DFT-HSE06 gives the (11-20) surface of LaCu2P2 (space group P-3m1) (7.9 Å film) a calculated band gap of 0.00 eV.

DFT-HSE06 predicts that Hg₃MgTe₅Zn (11-20) (space group R3m, rhombohedral) (4.5 Å film) has a calculated band gap of 2.38 eV.

DFT-HSE06 predicts that the (001) surface of IrIn2O6 (space group P42/mnm) (19.7 Å film) (remark: doubtful) has a calculated band gap of 0.68 eV.

DFT-HSE06 predicts that the (100) surface of LaCuAuGe2 (space group I-4m2) (8.5 Å film) has a calculated band gap of 0.00 eV.

vdW-DF3-opt2 gives K₃Sb₂ (space group C2/c, monoclinic) a calculated band gap of 0.00 eV.

LDA+U gives NiO₅Ti₂ (001) (space group Cmcm, orthorhombic) (4.9 Å film) a calculated band gap of 2.87 eV.

DFT-HSE06 predicts that BeSSe₂Zn₂ (100) (space group Imm2, orthorhombic) (3.8 Å film) has a calculated band gap of 3.81 eV.

DFT (LDA) gives Zr2Sn3S7Se3 (space group Cm) a calculated band gap of 0.72 eV.

HSEsol predicts that Cu₄MnZr (space group F-43m, cubic) has a calculated band gap of 0.00 eV.

DFT-HSE06 predicts that AgBaSi (100) (space group Immm, orthorhombic) (6.7 Å film) has a calculated band gap of 0.00 eV.

DFT-HSE06 predicts that the (111) surface of Ra2Sn (space group Fm-3m) (19.6 Å film) has a calculated band gap of 0.20 eV.

DFT (LDA) predicts that CoGa₂ (space group Cmcm, orthorhombic) has a calculated band gap of 0.00 eV.